Simulation summary

We ran r²SCAN-D4/SMD//B3LYP-D4 on the reaction of Si(OH)3–OSiH3 (model compound for SiO2) with HF and the H3O⁺ ion that cleaves the Si–O linkage in water (associative route in 1 M pre-associated etchant with 3 extra explicit solvent waters) (remark: this method missed its lab check; the change with temperature is unreliable) and found that its log10 of the Eyring rate constant per bond (s⁻¹) at 80 °C and 1 M preassociated etchant is 2.2.